Simulation summary

compound & space group & method & result \\
\hline
pseudolyonsite (Cu$_3$V$_2$O$_8$) & - & r²SCAN & average atomic basin volume of copper from Bader analysis 9.5 Å^3; average atomic basin volume of vanadium from Bader analysis 7.5 Å^3; average atomic basin volume of oxygen from Bader analysis 13.2 Å^3 \\
V$_4$SiC$_2$As & P$\bar{6}$m2, hexagonal & r²SCAN & average atomic basin volume of vanadium from Bader analysis 8.7 Å^3; average atomic basin volume of silicon from Bader analysis 17.4 Å^3; average atomic basin volume of carbon from Bader analysis 10.9 Å^3; average atomic basin volume of arsenic from Bader analysis 18.0 Å^3 \\
Mg$_5$InSn$_2$ & Immm, orthorhombic & r²SCAN & average atomic basin volume of magnesium from Bader analysis 10.7 Å^3; average atomic basin volume of indium from Bader analysis 37.6 Å^3; average atomic basin volume of tin from Bader analysis 46.5 Å^3 \\
Hf$_4$AuC$_2$N & R$\bar{3}$m, rhombohedral & r²SCAN & average atomic basin volume of hafnium from Bader analysis 12.0 Å^3; average atomic basin volume of gold from Bader analysis 25.4 Å^3; average atomic basin volume of carbon from Bader analysis 13.8 Å^3; average atomic basin volume of nitrogen from Bader analysis 12.7 Å^3 \\
fcc Ca & - & r²SCAN & average atomic basin volume of calcium from Bader analysis 42.7 Å^3 \\
PdAgAu$_2$ & P4/mmm, tetragonal & r²SCAN & average atomic basin volume of palladium from Bader analysis 15.9 Å^3; average atomic basin volume of silver from Bader analysis 15.0 Å^3; average atomic basin volume of gold from Bader analysis 18.0 Å^3 \\
AuSn$_3$Sb$_2$ & Immm, orthorhombic & r2SCAN+rVV10 & average atomic basin volume of gold from Bader analysis 25.7 Å^3; average atomic basin volume of tin from Bader analysis 23.6 Å^3; average atomic basin volume of antimony from Bader analysis 28.7 Å^3 \\
Pd3GaO6 & Cmmm & r²SCAN & average atomic basin volume of palladium from Bader analysis 13.1 Å^3; average atomic basin volume of gallium from Bader analysis 8.2 Å^3; average atomic basin volume of oxygen from Bader analysis 10.5 Å^3 \\
Ca$_2$CoIrO$_6$ & P$\bar{1}$, triclinic & r2SCAN+U & average atomic basin volume of calcium from Bader analysis 11.7 Å^3; average atomic basin volume of cobalt from Bader analysis 8.5 Å^3; average atomic basin volume of iridium from Bader analysis 10.4 Å^3; average atomic basin volume of oxygen from Bader analysis 12.2 Å^3 \\
Co$_2$MnTe$_3$ & P2$_1$/m, monoclinic & r2SCAN+rVV10 & average atomic basin volume of cobalt from Bader analysis 13.0 Å^3; average atomic basin volume of manganese from Bader analysis 12.3 Å^3; average atomic basin volume of tellurium from Bader analysis 32.8 Å^3 \\
RbCrGeSe$_3$ & P2$_1$/m, monoclinic & r2SCAN+rVV10 & average atomic basin volume of rubidium from Bader analysis 27.8 Å^3; average atomic basin volume of chromium from Bader analysis 10.8 Å^3; average atomic basin volume of germanium from Bader analysis 18.2 Å^3; average atomic basin volume of selenium from Bader analysis 32.2 Å^3 \\
Sc$_2$Fe$_2$Ga & Immm, orthorhombic & r²SCAN & average atomic basin volume of scandium from Bader analysis 11.9 Å^3; average atomic basin volume of iron from Bader analysis 19.8 Å^3; average atomic basin volume of gallium from Bader analysis 20.2 Å^3 \\
SnGe$_2$Te$_3$ & Immm, orthorhombic & r2SCAN+rVV10 & average atomic basin volume of tin from Bader analysis 24.4 Å^3; average atomic basin volume of germanium from Bader analysis 20.8 Å^3; average atomic basin volume of tellurium from Bader analysis 34.1 Å^3 \\
C4H6N4O4 & P-1 & r2SCAN+rVV10 & average atomic basin volume of carbon from Bader analysis 7.9 Å^3; average atomic basin volume of hydrogen from Bader analysis 3.5 Å^3; average atomic basin volume of oxygen from Bader analysis 16.0 Å^3; average atomic basin volume of nitrogen from Bader analysis 11.6 Å^3 \\
Cs$_3$Re$_2$SF$_{10}$ & I4/mmm, tetragonal & r²SCAN & average atomic basin volume of cesium from Bader analysis 35.8 Å^3; average atomic basin volume of rhenium from Bader analysis 11.4 Å^3; average atomic basin volume of sulfur from Bader analysis 29.0 Å^3; average atomic basin volume of fluorine from Bader analysis 16.2 Å^3 \\
C$_{11}$H$_{11}$ClN$_2$O$_6$S & P$\bar{1}$, triclinic & r2SCAN+rVV10 & average atomic basin volume of carbon from Bader analysis 10.2 Å^3; average atomic basin volume of hydrogen from Bader analysis 5.3 Å^3; average atomic basin volume of oxygen from Bader analysis 16.9 Å^3; average atomic basin volume of nitrogen from Bader analysis 12.5 Å^3; average atomic basin volume of sulfur from Bader analysis 5.8 Å^3; average atomic basin volume of chlorine from Bader analysis 5.5 Å^3 \\